First-principles data

[HSE06 on r²SCAN geometries] InGaZnO4 in the amorphous phase, Zn atom (bonded to 4 O; 3.95 Å from the defect) at interstitial H (charge +1; as a hydroxyl; nearest metals Ga at 2.4 Å, Ga at 2.5 Å, In at 2.5 Å, In at 2.6 Å and Zn at 3.3 Å) (remark: such values missed their lab check; a learned potential made the glass): quadrupole coupling C_Q of ⁶⁷Zn = -13.5 MHz